Computed values

Calculations on a Ga atom (neighbours O at 1.83, 1.84 and 1.92 Å; H at 1.62 Å; nearest metal In at 3.08 Å; 1.62 Å from the defect) at an O vacancy holding one H (charge +1; as H on metal; the missing O was bonded to 2 In and 1 Ga; nearest metals Ga at 1.8 Å, In at 2.2 Å, In at 3.0 Å, Ga at 3.7 Å and Ga at 3.7 Å) in amorphous InGaZnO4 with r2SCAN (remark: such values missed their lab check; a learned potential made the glass; the sign means little, as η is near 1) yield a gallium-71 quadrupolar coupling C_Q of -17.1 MHz and a ηQ of 0.88.